With r2SCAN meta-GGA, we obtain for ordered GaP0.5As0.5 in P3m1 a ρ_calc of 4.747 g/cm^3, a mean NN distance of 2.392 angstrom, a unit-cell parameter a of 3.917 angstrom, a unit-cell parameter c of 12.92 angstrom and an average Ga-site bond length (4 nearest neighbors) of 2.407 angstrom.
With rev-vdW-DF2, we obtain for RuNi3Al4 in P4/mmm a formation energy from the elements of -0.7 eV per atom.
In the lab, unstrained Au3Cu (cP4, Pm-3m) shows a = 3.985 Å. With r2SCAN meta-GGA, we obtain for Au3Cu in Pm-3m (-2% biaxial strain in the (111) plane) a unit-cell parameter a of 3.995 angstrom, a ρ_calc of 17.06 g/cm^3, a mean NN distance of 2.781 angstrom, a shortest Cu nearest-neighbour distance of 2.781 angstrom, a maximum distance from Cu to its first-shell neighbors of 2.868 angstrom and a lattice strain perpendicular to the (111) planes of 2.568 %.
With DFT (PBEsol), we obtain for Co2CuSn in Fm-3m a formation energy from the elements of 0.0 eV per atom.
Calculations on PbCdSnTe3 in P3m1 with rSCAN yield an electronic density of states near the Fermi level (within about 0.2 eV) of 0.025 states/eV per atom.
Calculations on Pb7S6Se2Sn in C2/m with PET-OMAD-S (machine-learned potential) yield a polycrystalline shear modulus in the Voigt-Reuss-Hill approximation of 25.14 GPa, a VRH-averaged elastic modulus E of 65.00 GPa, a VRH Poisson's ratio of 0.293, a longitudinal sound velocity vl (polycrystalline) of 3.354 km/s, a transverse wave speed cT in a polycrystalline solid of 1.815 km/s and a Debye characteristic temperature from elastic data of 203.3 K.
In the lab, unstrained HfS2 (P-3m1) shows a refractive index of 2.49. Calculations on hafnium(IV) sulfide (HfS2) in P6_3/mmc (constrained to the TiS2 lattice) with MS-PBEl yield an energy at which optical absorption first reaches 10 per micrometre of 1.324 eV, a 589 nm reflectivity of 29.62 %, a refractive index n (λ = 589 nm) of 2.222, a k at 589 nm of 1.499, a refractive index n (λ = 193 nm) of 2.699 and a k at 193 nm of 1.621.
With PBEsol+D3(BJ), we obtain for tetragonal bismuth(III) oxybromide in P4/nmm (under biaxial strain of -3% in the (001) plane) an electron effective mass m* of 0.36 m_0.
Calculations on C14H14N4O6 in P-1 (P = 1.5 GPa) with r2SCAN+D3(BJ) yield a calculated direct gap Eg,dir of 2.290 eV.
Calculations on BiSbSe3 in Cm with HSE12s yield a calculated energy band gap of 1.0 eV.
With DFT (PBEsol), we obtain for Sr2RhFeSn2 in P-4m2 (remark: not the ground state) a formation energy from the elements of -0.4 eV per atom.
With PET-MAD-S 1.6 (machine-learned potential), we obtain for AgAuV6 in Pm-3 a volume of 14 A^3/atom.